In3GaAlP5 [No. 8], 6 GPa by DD-RSH-CAM → calculated band gap Eg 2.1 eV
NaIn2I3 [No. 71], -1.5% (010) biaxial strain by PBE0+SOC → calculated direct band gap 2.929 eV